{"formula": "ordered Ba₀.₅Sr₀.₅Au₂", "sg": "Immm, #71", "xc": "DFT-LDA", "remark": "doubtful: it includes the strain energy of another functional's geometry", "formation energy [eV atom⁻¹]": -0.66}
{"formula": "SrWO4", "sg": "P2/c", "xc": "DFT (PBEsol)", "minimum nearest-neighbour distance for W [Å]": 1.780}
{"formula": "BaSr3SnGe3", "sg": "Pmm2", "xc": "DFT (PBEsol)", "bulk modulus [GPa]": 38}
{"formula": "SrAu", "sg": "R-3m", "xc": "PET-MAD-S 1.6 (machine-learned potential)", "bulk modulus [GPa]": 33}
{"formula": "PTO (PbTiO₃)", "sg": "Imma, #74", "xc": "r2SCAN meta-GGA", "average ε_∞": 6.984, "isotropically averaged refractive index n(λ → ∞)": 2.643, "experiment": "PbTiO3 (P4mm): electronic permittivity 6.25, refractive index 2.668 (ceramic, at 633 nm)"}
{"formula": "ZrCuSn", "sg": "P-6m2", "xc": "PET-OMat-S (machine-learned potential)", "remark": "without LO-TO splitting", "highest optical phonon frequency at Γ [1/cm]": 215}
{"formula": "ordered Cd₀.₅Zn₀.₅Te", "sg": "Pmc2₁, #26", "xc": "DFT (PBEsol)", "lowest zone-center optical phonon frequency (negative if imaginary) [1/cm]": 29.57}
{"formula": "Ir-Pd-Ga compound Ir₂PdGa₃", "sg": "P4/mmm, #123", "xc": "HSE06 hybrid DFT", "formation energy [eV atom⁻¹]": -0.64}
{"formula": "Ga4Al4TeSe7", "sg": "P3m1", "case": "+2% uniaxial strain along [11-20]", "xc": "r²SCAN+D3(BJ)-ATM", "volume per atom [A^3/atom]": 25.9}
{"formula": "Sc₂InN₃ (scandium indium nitride)", "sg": "Immm, #71", "case": "at 5 GPa", "xc": "B3PW91", "calculated minimum vertical band gap [eV]": 3.221}
{"formula": "Ta₂NbN₃ (tantalum niobium nitride)", "sg": "Amm2, #38", "xc": "r2SCAN meta-GGA", "lattice parameter along the a axis [Å]": 2.882, "b-axis length [Å]": 2.942, "c [Å]": 15.29, "ρ_calc [g/cm³]": 12.73, "average nearest-neighbor distance [Å]": 2.219, "average distance between N and its 6 nearest neighbours [Å]": 2.228}
{"formula": "Li₂NaInCl₆ (lithium sodium indium chloride)", "sg": "R3, #146", "case": "(101̄0) in-plane biaxial strain of -2.4%, no out-of-plane cell relaxation", "xc": "CAM-B3LYP", "calculated VBM–CBM gap [eV]": 8.18}
{"formula": "Na2PbSe2O8", "sg": "R-3m", "xc": "rVV10", "remark": "doubtful: it includes the strain energy of another functional's geometry", "formation energy [eV atom⁻¹]": -1.22}
{"formula": "SrPbHf₂O₆ (strontium lead hafnium oxide)", "sg": "Imm2, #44", "case": "with the lattice vectors of BaPbHf₂O₆", "xc": "DFT (PBEsol)", "calculated VBM–CBM gap [eV]": 3.47}
{"formula": "gallium vanadate (GaVO₄)", "sg": "I4̄, #82", "xc": "GAM", "volume per atom [A^3/atom]": 20.2}
{"formula": "PbMgSnTe₃ (lead magnesium tin telluride)", "sg": "Imm2, #44", "xc": "r2SCAN meta-GGA", "hole conductivity effective mass (directional harmonic mean) [mₑ]": 0.138}
{"formula": "ordered Mg₀.₂₅Hg₀.₇₅Te", "sg": "P4̄m2, #115", "xc": "PBEsol+D3(BJ)", "calculated VBM–CBM gap [eV]": 0.00}
{"formula": "TiMoSi₂ (titanium molybdenum silicide)", "sg": "Pmn2₁, #31", "xc": "r2SCAN meta-GGA", "formation energy [eV atom⁻¹]": -0.53}
{"formula": "AuGaSe₂O₈", "sg": "C2/m, #12", "xc": "r²SCAN+D4", "electron effective mass m* [mₑ]": 0.58}
{"formula": "CdS", "sg": "P3121", "xc": "HSE06 hybrid DFT", "remark": "doubtful: the result may owe much to the strain of another method's geometry", "calculated minimum vertical band gap [eV]": 2.063, "experiment": "CdS (hexagonal, P63mc): band gap 2.42 eV"}
{"formula": "Ca-Ru-Al compound CaRuAl₂", "sg": "P4/mmm, #123", "xc": "DFT (PBEsol)", "elastic Debye temperature θ_D [K]": 477.8}
{"formula": "FrKBr₂ (francium potassium bromide)", "sg": "R3̄m, #166", "xc": "HSE06 hybrid DFT", "formation energy [eV atom⁻¹]": -1.89}
{"formula": "PdSe₂Br₆", "sg": "P1̄, #2", "case": "at 3 GPa", "xc": "GW (G0W0 from r²SCAN)", "calculated VBM–CBM gap [eV]": 1.75}
{"formula": "Mg-Hf-Ir-Ga compound MgHfIrGa", "sg": "F4̄3m, #216", "xc": "PET-OMAD-S (machine-learned potential)", "volume per atom [A^3/atom]": 16.1}